Calculated properties

[HSE06 hybrid DFT] rock-salt SrPo: calculated smallest direct gap = 2.349 eV
[r2SCAN+D3(BJ)] Ca6SeTe5 (C2/m), Bi substituting for Te (site 1 of 3), 1 in 20 (remark: doubtful: it includes the strain energy of another functional's geometry): substitution energy = 2.9 eV
[r2SCAN meta-GGA] Pb2Sn2SeTe3 (R3m): lattice constant a = 4.494 Å, lattice constant c = 44.45 Å
[AM05] ZrNb2MoN4 (P3m1), neutral Zr vacancy, 32-atom cell, from the pure elements (remark: doubtful: it includes the strain energy of another functional's geometry): formation energy = 1.5 eV
[PET-OMAD-S (machine-learned potential)] Ga4NbVP2O16 (I-4): transverse speed of sound in a polycrystal = 2.184 km/s, elastic Debye temperature = 275.2 K
[DFT-LDA] ordered Ba0.5Sr0.5O (P-6m2), (11-20) surface, 9.1 Å film: electron affinity = 1.4 eV
[DFT (PBEsol)] Hf5Co4Pd (P4/mmm), (110) surface, 8.8 Å film: work function = 4.0 eV
[r2SCAN meta-GGA] FeCo2PdB4 (P-1): calculated band gap = 0.0 eV
[PBEsol+SOC] VMoF6 (R-3): largest spin moment on one atom = 2.407 μB, largest orbital moment on one atom, in size = 0.092 μB
[HISS] In5GaTeSe5 (Cm), 2D slab, 1 layer: calculated band gap = 2.5 eV
[r2SCAN+D3(BJ)-ATM] NbAgIn2 (P4/mmm), Ag-site Cu, 1 in 8: density of states within about 0.4 eV of the Fermi level = 0.306 states/eV per atom
[DFT (PBEsol)] BeHg3Te4 (Amm2): calculated gap between filled and empty levels = 0.000 eV
[DFT (PBEsol)] SrNiSiN (P4/nmm): density of states within about 0.4 eV of the Fermi level = 0.349 states/eV per atom
[DFT (PBEsol)] Pt3Au (P4/mmm): formation energy = 0.0 eV/atom
[r2SCAN+rVV10] ZnMnAsO (P4/nmm), neutral vacant As site, 32-atom cell (remark: doubtful): net spin moment of the cell = 0.136 μB
[HSE06 hybrid DFT] RuNi3Al4 (P4/mmm), (110) surface, 4.2 Å film: density of states within about 0.2 eV of the Fermi level = 0.466 states/eV per atom
[vdW-DF2] CoNiSi2 (P21): density of states within about 0.2 eV of the Fermi level = 0.403 states/eV per atom
[DFT (PBEsol)] VZn2Ga (P4/mmm), neutral interstitial O atom, 32-atom cell: density of states within about 0.4 eV of the Fermi level = 0.522 states/eV per atom, spin polarisation near the Fermi level = 10.19 %, net spin moment of the cell = 1.57 μB, largest spin moment on one atom = 0.528 μB
[MS0] Li4CuNCl2 (Immm), (100) surface, 9.0 Å film (remark: doubtful: it includes the strain energy of another functional's geometry): surface energy = 0.9 J/m2
[DFT-LDA] Sr4Bi2O (I4mm), (100) surface, 7.5 Å film: work function = 2.5 eV
[DFT (PBEsol)] YNi4Ga2Al (R-3m): lattice constant a = 4.017 Å, lattice constant c = 24.01 Å, density = 7.277 g/cm³, mean distance to the nearest neighbour = 2.428 Å, shortest distance between two atoms = 2.299 Å
[DFT (PBEsol)] ordered ScSe0.8S0.2 (I4/m), neutral S-on-Se antisite defect, 30-atom cell, from the pure elements: formation energy = -0.6 eV
[rev-vdW-DF2] Pt2SSe2Te (P21), 2D slab, 4 layers (remark: doubtful): electron affinity = 5.5 eV
[HSE06 hybrid DFT] ordered In0.375Ga0.625N (Pm), neutral vacant In site (site 1 of 3), 32-atom cell, from the pure elements: formation energy = 5.9 eV